{"compound": "Zr3V2N5", "space_group": "Immm", "method": "MACE-MPA-0 (machine-learned potential)", "mean atomic volume [Å³/atom]": 11.1}
{"compound": "CdMnTe2", "space_group": "Cmmm", "system": "+1% (100) biaxial strain", "method": "PBE", "net magnetic moment μ [μB per atom]": 0.00}
{"compound": "Sc2In2Al3N7", "space_group": "R3m", "system": "-2% biaxial strain in the (0001) plane", "method": "r2SCAN", "mean atomic volume [Å³/atom]": 10.1}
{"compound": "cryolite-type Na3LuF6", "system": "lattice parameters set to Na3ScF6 values", "method": "HSE06", "calculated minimum direct band gap [eV]": 8.842}
{"compound": "CoPd", "space_group": "P-6m2", "system": "+1.2% uniaxial strain along [11-20]", "method": "PBEsol", "net magnetic moment μ [μB per atom]": 1.11, "lab value": "unstrained CoPd (phase not stated): saturation moment per atom = 1.16 μB"}
{"compound": "BaHg2Si2Se7", "space_group": "Pc", "system": "+2% (001) biaxial strain", "method": "PET-MAD-S 1.6 (machine-learned potential)", "elastic strain energy [meV/atom]": 2.211, "mean in-plane stress (negative in compression) [GPa]": 0.566}
{"compound": "InGaSe3", "space_group": "R32", "method": "PBEsol", "formation energy [eV atom⁻¹]": -0.43}
{"compound": "PtPb", "space_group": "P63/mmc", "method": "WC", "density of states N(E) averaged over approximately E_F ± 0.2 eV [states/eV per atom]": 0.487, "mean magnitude of the group velocity on the Fermi surface [10⁵ m/s]": 7.935}
{"compound": "Fe2CoPt5Ni2", "space_group": "P4mm", "system": "-1% biaxial strain in the (100) plane", "method": "PBE", "net magnetic moment μ [μB per atom]": 1.07}
{"compound": "CrMo2CN2", "space_group": "Imm2", "method": "PBEsol", "density of states N(E) averaged over approximately E_F ± 0.2 eV [states/eV per atom]": 0.551, "spin polarisation in the vicinity of the Fermi level [%]": 29.35, "largest on-site spin moment [Bohr magnetons]": 2.209}
{"compound": "InGaZnO4", "space_group": "R3m", "method": "RPBE", "calculated energy gap [eV]": 1.33, "lab value": "InGaZnO4 (R-3m): band gap = 3.5 eV (single crystal)"}
{"compound": "La2CoIn5Ga5", "space_group": "I-4m2", "method": "PBE", "crystal density [g/cc]": 6.756, "avg. NN distance r_NN [angstrom]": 2.778, "unit cell dimension a [angstrom]": 4.541, "c-axis lattice parameter [angstrom]": 30.02, "average nearest-neighbor distance at the 8-coordinate Co site [angstrom]": 2.592}